Q: What does DD-PBE0 on HSE06 geometries give for the Li_Ga–Sc_Ga pair in hexagonal gallium(III) nitride (charge -1, spin 1/2, about C1 symmetry, nucleus: Ga with 4 N at 1.93 to 1.95 Å, 1.94 Å from the atom with the most spin, the higher in isotropic coupling's size of 2 such)?
A: The ⁶⁹Ga quadrupole coupling constant is 13.0 MHz and the net unpaired spin inside the atomic Voronoi polyhedron is -0.005 electrons.

Task: estimate the PBEsol on HSE06 geometries result for a C_i center in beta-gallium(III) oxide (charge +1, spin 1/2, about C1 symmetry, nucleus: Ga with 6 O at 1.92 to 2.07 Å, 2.68 Å from the atom with the most spin) (remark: this charge is never the stable one).
Answer: ⁶⁹Ga quadrupole coupling constant -12.4 MHz and net unpaired spin inside the atomic Voronoi polyhedron 0.014 electrons

Q: What does DD-PBE0 on HSE06 geometries give for the Ga_Al–V_O pair in α-aluminum oxide (charge -1, spin 1/2, about C1 symmetry, nucleus: Ga with 3 O at 1.99 to 2.21 Å, part of the defect and with the most spin)?
A: The ⁶⁹Ga quadrupole coupling constant is 61.1 MHz and the net unpaired spin inside the atomic Voronoi polyhedron is 0.296 electrons.

Task: estimate the r²SCAN on HSE06 geometries result for the Al_Ti–Ga_Ti pair in rutile (titania) (charge -1, spin 1/2, about C1 symmetry, nucleus: Ga with 6 O at 1.94 to 2.06 Å, part of the defect, 2.06 Å from the atom with the most spin) (remark: this charge is never the stable one).
Answer: ⁶⁹Ga quadrupole coupling constant -8.97 MHz and net unpaired spin inside the atomic Voronoi polyhedron -0.007 electrons

Q: What does HSE06 give for the Li_Zn–Mg_Zn pair in InGaZnO4 (IGZO) (#10) (Ga and Zn ordered in rows, charge +1, spin 1, about Cs symmetry, nucleus: Ga with 4 O at 1.84 to 1.87 Å, 2.67 Å from the atom with the most spin, mean of 2 alike)?
A: The ⁶⁹Ga quadrupole coupling constant is 10.5 MHz, the quadrupole asymmetry parameter is 0.13, the net unpaired spin inside the atomic Voronoi polyhedron is -0.004 electrons, the s-orbital spin population in the atom's PAW sphere is -0.002 electrons, the net p-electron spin within the atom's projector augmented-wave sphere is -0.004 electrons and the d contribution to the site's PAW-sphere spin magnetisation is 0.001 electrons.

Task: estimate the PBEsol on HSE06 geometries result for the Ga_Al–Zn_Al pair in wurtzite aluminum nitride (#186) (charge 0, spin 1/2, about Cs symmetry, nucleus: Ga with 4 N at 1.94 to 1.95 Å, part of the defect, 4.9 Å from the atom with the most spin).
Answer: ⁶⁹Ga quadrupole coupling constant 4.33 MHz and net unpaired spin inside the atomic Voronoi polyhedron 0.005 electrons